Calculated properties

## Ta3VO10 (space group Pm), on the lattice of Ta3NbO10
LDA results
theoretical smallest direct gap: 1.524 eV

## Hf2ZrCN2 (space group C2, monoclinic), C2-ordered
PBE results
density of states within about 0.4 eV of the Fermi level: 0.267 states/eV per atom

## GaAl3O6 (space group R-3, rhombohedral), -1% [11-20] uniaxial strain
PET-OMAD-S (machine-learned potential) results
energy relative to the unstrained cell: 1.007 meV/atom
uniaxial stress, positive in tension: -3.625 GPa

## Pd4GeSi3 (space group Pm)
PBEsol results
volume: 15 Å³/atom